Within r2SCAN+rVV10, scandium(III) telluride (space group P-3m1) is found to have an energy of formation of -1.38 eV/atom.